Computed values

We ran DFT (r2SCAN) on LiZrS2 (R-3m, No. 166) and found that its calculated band gap is 0.00 eV.
When RbGe3As3 (Pnma) is calculated with r2SCAN+rVV10, the lowest optical vibration at Γ is 22 cm⁻¹ and the highest vibration at Γ, with the longitudinal shift is 295 cm⁻¹.
When NH4In2I3 (P3m1, No. 156) (gap: HSE06, wavelength: 1064, thickness: 500) is calculated with r2SCAN with independent particles and HSE06's gap, where absorption reaches 1 per μm, the photon energy at which absorption reaches 1 per μm is 2.75 eV.
We ran DFT (r2SCAN) on ullmannite-type BiIrTe and found that its static dielectric constant is 30.9.
When KTl2ScCl6 (Fm-3m, No. 225) is calculated with DFT (r2SCAN), the electron mass in the lightest direction is 1.24 mₑ, the electron mass in the heaviest direction is 1.24 mₑ, the density-of-states mass of the electrons is 2.423 mₑ, the electrons' distance to the next band at their edge is 0.25 eV, the hole mass in the lightest direction is 2.753 mₑ and the hole mass in the heaviest direction is 2.753 mₑ.
When filled skutterudite LaOs4P12 is calculated with r2SCAN, at 300 K with vibrations, the volume at 300 K with vibrations by r2SCAN is 15.82 Å³ per atom.
When YbAlF5 (C2/c, No. 15) is calculated with DFT (r2SCAN), the formation energy is -3.92 eV/atom.
We ran r2SCAN, from the Fermi surface on YBCO (Ba2YCu3O7) and found that its mean plasma frequency is 2.26 eV. In the lab, Ba2YCu3O7 (Pmmm) shows a plasma energy of 3 eV (ceramic, from integral of optical conductivity, infrared reflectivity).